Within rev-vdW-DF2, the surface step CHCHCHCHC* → CHCHCHC* + CH* on aluminum/copper-terminated η2-CuAl(001), cell axes b < c < a is found to have a C-C distance in the transition state (breaking bond) of 2.57 Å, a magnitude of the transition state's imaginary frequency (rigid slab) of 110 cm-1, a net Bader charge on the adsorbate in the transition state of -3.55 e and a zero-point correction to the forward barrier of -0.13 eV.